Computed values

Q: What does hybrid DFT (HSE06) give for Pd on Hf's site in monoclinic HfO2 (space group P21/c) (net spin 1 μB at charge -1 and 0 μB at charge -2, in a metastable form at charge -2) (remark: a lower electronic state was found; the host also self-traps holes; such energies were too low in their lab check)?
A: The vertical photoluminescence energy for hole capture at charge -2 is 2.27 eV and the vertical photoionization energy for hole emission from charge state -1 is 4.44 eV.

Q: What does B2GP-PLYP-D3(BJ)//ωB97X-D3(BJ) give for the reaction RhF(NH$_2$)(g) → Rh(NH$_2$)(g) + F(g) (remark: not checked against measurements; a ground state's spin is unsure)?
A: The bond cleavage energy at 0 K is 4.18 eV.